First-principles data

PBEsol ΔSCF on r²SCAN+rVV10 geometries gives an O atom (in a molecule with no bond to the surface; bonded to P; accepting 2 H bonds from O) of intact adsorbed BuPO3H2 on hydroxyl-covered (0001) face of alpha-Al2O3 bearing 15.3 bridged OH groups per square nanometre (coverage 0.73 per nm²) (remark: its lab check passed, but had no case like this) a core-level O 1s binding energy (from the vacuum level of the adsorbate-free surface, calibrated to one measured line) of 535.30 eV and a core-level O 1s binding-energy shift (relative to the substrate's own line) of 0.96 eV.
r²SCAN ΔSCF on r²SCAN+rVV10 geometries predicts that a surface O atom (bonded to 2 Hf, and to Zr of the adsorbate; 0.7 Å below the adsorbate-free surface's top heavy atom) beside the adsorbed product of the step O-H* + O-Zr(C5H5)(NMe2)2* → (O)2Zr(C5H5)(NMe2)* + HNMe2 (earlier: ZrCp(NMe2)3 binds at O-H and loses NMe2 as HNMe2) on hydroxylated monoclinic HfO2(-111), with 2.3 terminal OH and 2.3 bridging OH per nm² (coverage 0.76 per nm²) (remark: its lab check passed, but had no case like this; the product may have lower forms) has a core-level O 1s binding energy (from the vacuum level of the adsorbate-free surface, calibrated to one measured line) of 534.71 eV, a core-level O 1s binding-energy shift (relative to the substrate's own line) of -0.49 eV, an initial-state part of the O 1s shift (relative to the substrate's own line) of -0.52 eV and a final-state (screening) part of the O 1s shift (relative to the substrate's own line) of 0.03 eV.
r²SCAN ΔSCF on r²SCAN+rVV10 geometries gives an O atom (in C3H9O4Si; bonded to O and Si; accepting an H bond from O) of the adsorbed product of the step O-SiHMe(OEt)* + O3 → O-SiMe(OEt)(OOOH)* (earlier: SiHMe(OEt)2 binds at O-H and loses OEt as EtOH) on α-cristobalite SiO2(101) surface with 4.9 single silanol groups per nm² (coverage 0.61 per nm²) (remark: its lab check passed, but had no case like this; the product may have lower forms; less sure, as electrons probably drifted into a level that the hole pulls down) a core-level O 1s binding energy (from the vacuum level of the adsorbate-free surface, calibrated to one measured line) of 538.78 eV, a core-level O 1s binding-energy shift (relative to the substrate's own line) of 0.81 eV and a final-state (screening) part of the O 1s shift (relative to the substrate's own line) of -0.60 eV.